Calculated properties

formula; symmetry; method; remark; result
PtNi2Ge3; P4/mmm; hybrid DFT (HSE06); without LO-TO splitting; highest phonon wavenumber at q = 0 (without LO–TO splitting) 193 cm-1
Hf₂SnSe₄Te₂; C2/m, No. 12; optB88-vdW; -; cell volume per atom 28.9 Å³ per atom
In3PAsSb; P3m1; PET-MAD-S 1.6 (machine-learned potential); without LO-TO splitting; highest phonon wavenumber at q = 0 (without LO–TO splitting) 313 cm-1
YC (yttrium monocarbide); R3̄m, No. 166; OFR2; -; "density of states N(E) averaged over approximately EF ± 0.2 eV 0.455 states/eV per atom; average vF 3.271 10⁵ m/s"
Ge₂CdS₂Te; P3m1, No. 156; PET-OMAD-S (machine-learned potential); -; "elastic constant C11 96.88 GPa; elastic constant C12 45.20 GPa; elastic constant C13 38.12 GPa; elastic constant C33 70.56 GPa; elastic constant C44 -3.49 GPa"
SrCoSi; P4/nmm, No. 129; hybrid DFT (HSE06); -; calculated electronic band gap 0.00 eV
ordered AlP₀.₄As₀.₆; I4̄m2, No. 119; DFT (r2SCAN); -; cell volume per atom 21.9 Å³ per atom
Mn₃Ni₂; Immm, No. 71; PET-OMat-S (machine-learned potential); -; heat of formation 0.05 eV/atom
ZnInAlTe₄; I4̄, No. 82; DFT (PBEsol); -; lowest optical phonon frequency at Γ (imaginary shown as negative) 54.01 cm-1
ZrV3C4; Pm-3m; hybrid DFT (HSE06); without LO-TO splitting; highest phonon wavenumber at q = 0 (without LO–TO splitting) 831 cm-1
K2LiF3; C2/c; hybrid DFT (HSE06); -; "D_calc 2.410 g/cm3; average distance from each atom to its closest neighbor 2.198 Å; cell parameter a 6.260 Å; b-axis length 11.36 Å; length of lattice vector c 5.810 Å; conventional unit cell angle β 108.6 deg"
CaAuSi₃; I4mm, No. 107; DFT (PBEsol); without LO-TO splitting; highest phonon wavenumber at q = 0 (without LO–TO splitting) 385 cm-1